{"formula": "short-circuited IrO2(101)/GaN(0001)/IrO2(101) capacitor with a wurtzite film and O-terminated electrodes", "case": "8 cation planes thick, rutile IrO2 strained to fit the film, single domain, at the interface that the polarization points away from", "xc": "r2SCAN+rVV10", "remark": "not checked against measurements; the electrode is strained by up to 5.6%; an interface reacted", "areal density of contacts from the film's N to the electrode's O [per nm²]": 1.4, "shortest length of contacts from the film's N to the electrode's O [Å]": 1.45, "mean length of contacts from the film's N to the electrode's O [Å]": 1.45, "areal density of contacts from the film's N to the electrode's Ir [per nm²]": 8.6, "shortest length of contacts from the film's N to the electrode's Ir [Å]": 1.90, "mean length of contacts from the film's N to the electrode's Ir [Å]": 2.09}